DFT results

When TiNbC2 (R-3m) is calculated with GGA-PBE, the DOS within ~0.2 eV of E_F is 0.325 states/eV per atom and the ⟨v_F⟩ is 6.031 10⁵ m/s. When CsCl-type NiAl (4.5 GPa) is calculated with r²SCAN, the DOS within ~0.2 eV of E_F is 0.397 states/eV per atom and the ⟨v_F⟩ is 7.193 10⁵ m/s. We ran r²SCAN on TaSbS5 (I4mm) and found that its DOS within ~0.2 eV of E_F is 0.438 states/eV per atom. When Ti2 W3 (Fmmm) is calculated with SCAN, the DOS within ~0.2 eV of E_F is 1.062 states/eV per atom. When Ge1 Sn1 (I-4m2) is calculated with PBEsol+SOC, the DOS within ~0.2 eV of E_F is 0.426 states/eV per atom and the ⟨v_F⟩ is 12.53 10⁵ m/s. We ran r²SCAN+SOC on Al1 In1 N1 Sb1 (P3m1) and found that its DOS within ~0.2 eV of E_F is 0.182 states/eV per atom. When Ge2 Hf1 Ti1 (Pmma) ((001) plane strained biaxially by +1.5%) is calculated with PW91, the DOS within ~0.2 eV of E_F is 0.512 states/eV per atom. We ran rVV10 on Ge1 Ni3 Pt1 Si3 (Pm) ((001) plane strained biaxially by +1.6%) and found that its DOS within ~0.2 eV of E_F is 0.331 states/eV per atom, its E_strain is 4.687 meV per atom and its mean in-plane stress (negative in compression) is 3.374 GPa. When Na2NdBiSb (P4/nmm) is calculated with GGA-PBEsol, the DOS within ~0.2 eV of E_F is 1.132 states/eV per atom, the spin polarisation near the Fermi level is 91.10 % and the largest single-site spin moment (m_max) is 3.317 μ_B. We ran RPBE+SOC on Mo1 Na1 S3 (Pm-3m) (3 GPa) and found that its DOS within ~0.2 eV of E_F is 0.510 states/eV per atom. We ran LAK on Nb1 W6 (C2/m) and found that its DOS within ~0.2 eV of E_F is 0.332 states/eV per atom. We ran GGA-PBEsol on Ca1 Mn1 Pb1 (P4/nmm) (remark: not the ground state) and found that its DOS within ~0.2 eV of E_F is 0.840 states/eV per atom, its spin polarisation near the Fermi level is -33.88 % and its largest single-site spin moment (m_max) is 3.620 μ_B. We ran RPBE on Ru2 Si2 Y1 (I4/mmm) (4 GPa) and found that its DOS within ~0.2 eV of E_F is 0.527 states/eV per atom. We ran GGA-PBEsol on Cr1 Ni1 Te2 (P-3m1) ([11-20] axis strained uniaxially by +1.5%) and found that its DOS within ~0.2 eV of E_F is 0.665 states/eV per atom, its ⟨v_F⟩ is 3.879 10⁵ m/s, its spin polarisation near the Fermi level is 33.04 %, its largest single-site spin moment (m_max) is 2.826 μ_B, its E_strain is 1.110 meV per atom and its axial stress under uniaxial loading (tensile positive) is 1.232 GPa. We ran GGA-PBE on Fe1 Ni1 Te2 (P-3m1) and found that its DOS within ~0.2 eV of E_F is 0.940 states/eV per atom and its ⟨v_F⟩ is 3.037 10⁵ m/s. We ran GGA-PBE on As2 Co1 Mn1 Na2 (P-4m2) (remark: doubtful) and found that its DOS within ~0.2 eV of E_F is 0.571 states/eV per atom, its spin polarisation near the Fermi level is 35.78 % and its largest single-site spin moment (m_max) is 2.929 μ_B.